First-principles data

formula & system & theory & remark & log10(R_W(110)/R_Si$_3$N$_4$) for uptake at 150 °C & log10(R_W(110)/R_Si$_3$N$_4$) for uptake at 250 °C & log10(R_W(110)/R_Si$_3$N$_4$) for uptake at 350 °C \\
\hline
bare W(110) versus amorphous Si3N4 with 4.3 NH2 and 4.3 NH per nm² & initial uptake of AlCl3 with no inhibitor, precursor at 10 Pa & transition-state theory on optB88-vdW//r²SCAN+rVV10 (no better than guessing on published processes) & r2SCAN+rVV10 missed its lab check on sticking probabilities; first steps on ideal surfaces, not a film's selectivity; one patch of a glass that a learned potential made; the slab has a lower form; this approach missed its lab check on selectivity; uptake on Si3N4 may be too high; uptake on W(110) may be too high & 0.0 & 0.0 & 0.0 \\